Simulation summary

With r2SCAN+rVV10, we obtain for the (11-20) surface of CsGeH3 (space group R3m) a surface energy per unit area of 0.16 J/m².
Calculations on the (100) surface of Be2GeSe4 (space group I-4) with r2SCAN+rVV10 yield a surface energy per unit area of 0.72 J/m².
Calculations on CsGa5Te8 (space group I-4m2) (temperature: 600, bands: hse06, carriers: holes, doping: 19) with strained cells' stresses (r2SCAN+rVV10) yield a longitudinal elastic modulus (AMSET input) of 46 GPa.
Calculations on NiCoZrScAs2 (space group R3m) with DFT-r2SCAN yield a magnetic moment of 0.00 Bohr magnetons per atom.